First-principles data

K3Np3S8Sn [R-3m]
functional: r2SCAN+rVV10
local magnetic moment on Np: 3.49 μ_B

cubic elpasolite Cs2EuF6Na
functional: r²SCAN
local magnetic moment on Eu: 5.87 μ_B

FeNi [P63/mmc]
functional: r²SCAN
local magnetic moment on Fe: 2.90 μ_B
local magnetic moment on Ni: 0.81 μ_B
observed: Fe0.5Ni0.5 (alloy, Fm-3m): ordered moment = 2.54 μB (single crystal, for Fe, 300 K, disordered, neutron scattering), ordered moment = 0.67 μB (for Ni, neutron diffraction and magnetometry)

Al2TiV [I4/mmm]
functional: r²SCAN
local magnetic moment on Ti: -0.79 μ_B
local magnetic moment on V: 1.30 μ_B
local magnetic moment on Al: -0.04 μ_B

AcZnPuO6 [P312]
functional: r2SCAN+U
local magnetic moment on Pu: 1.27 μ_B
local magnetic moment on O: -0.08 μ_B

MnNi2PtN [P4/mmm]
functional: r²SCAN
local magnetic moment on Pt: 0.13 μ_B

Rb3AgZn2F9 [P-3m1]
functional: r²SCAN
local magnetic moment on Ag: 0.51 μ_B
local magnetic moment on Zn: 0.03 μ_B

AgCrNpO6 [P-31c]
functional: r²SCAN
local magnetic moment on Ag: -0.30 μ_B
local magnetic moment on Cr: 1.47 μ_B
local magnetic moment on Np: 1.11 μ_B
local magnetic moment on O: -0.14 μ_B

F6IrNaTl [P-31c]
functional: r²SCAN
local magnetic moment on Ir: 0.53 μ_B
local magnetic moment on F: 0.04 μ_B

F8PuRbSn2 [P2/m]
functional: r2SCAN+rVV10
local magnetic moment on Pu: 4.32 μ_B

Li8O6Y [R-3]
functional: r²SCAN
local magnetic moment on O: 0.15 μ_B

GeNb2Ni [P21/m]
functional: r²SCAN
local magnetic moment on Ni: 0.24 μ_B

C6CoMn22 [Fm-3m]
functional: r²SCAN
local magnetic moment on Co: 1.17 μ_B

BCCoPu [P4/nmm]
functional: r²SCAN
local magnetic moment on Pu: 3.85 μ_B
local magnetic moment on C: -0.13 μ_B

Rb4LaCe3S8 [R-3m]
functional: r2SCAN+rVV10
local magnetic moment on Ce: 0.99 μ_B

ScFeB2 [Pnma]
functional: r²SCAN
local magnetic moment on Sc: -0.12 μ_B
local magnetic moment on Fe: 1.30 μ_B

Fe8Pt [I4/mmm]
functional: r²SCAN
local magnetic moment on Pt: 0.55 μ_B

MgNi14Ir [Amm2]
functional: r²SCAN
local magnetic moment on Mg: -0.04 μ_B
local magnetic moment on Ir: 0.46 μ_B

AgK2Se8U3 [Cm]
functional: r2SCAN+rVV10
local magnetic moment on Ag: -0.03 μ_B

AlCo2GaNi2Ti2 [P-4m2]
functional: r²SCAN
local magnetic moment on Co: 1.40 μ_B
local magnetic moment on Ni: 0.63 μ_B

AgCa2Cl8Mn [P2/m]
functional: r2SCAN+U+rVV10
local magnetic moment on Ag: -0.32 μ_B
local magnetic moment on Mn: 4.39 μ_B

Cl2Cs3F6W [C2/m]
functional: r2SCAN+U
local magnetic moment on W: 0.44 μ_B

AlFe2Rh3 [Cmmm]
functional: r²SCAN
local magnetic moment on Fe: 3.40 μ_B
local magnetic moment on Al: -0.04 μ_B

LiSi2Y2 [P4/mbm]
functional: r²SCAN
local magnetic moment on Li: 0.06 μ_B
local magnetic moment on Y: 0.09 μ_B

CsRuIO6 [P312]
functional: r²SCAN
local magnetic moment on Ru: 1.15 μ_B
local magnetic moment on O: 0.07 μ_B

K2FeCr2O8·2H2O [P-1]
functional: r2SCAN+U
local magnetic moment on Fe: 3.45 μ_B
local magnetic moment on Cr: 0.03 μ_B

Fe2GaRh4Zn [P4/mmm]
functional: r²SCAN
local magnetic moment on Rh: 0.64 μ_B

Ir2UZn20 [Fd-3m]
functional: r²SCAN
local magnetic moment on U: 2.34 μ_B
local magnetic moment on Ir: -0.04 μ_B

Br6NpRbTl [P-31c]
functional: r2SCAN+U
local magnetic moment on Np: 2.99 μ_B

Co8PtRh2 [C2/m]
functional: r²SCAN
local magnetic moment on Rh: 0.87 μ_B
local magnetic moment on Pt: 0.40 μ_B

plutonium tetrabromide [C2/c]
functional: r2SCAN+rVV10
local magnetic moment on Pu: 4.01 μ_B

AlB2Co5Fe2 [P4/mbm]
functional: r²SCAN
local magnetic moment on Fe: 3.19 μ_B
local magnetic moment on Al: -0.06 μ_B
local magnetic moment on B: -0.09 μ_B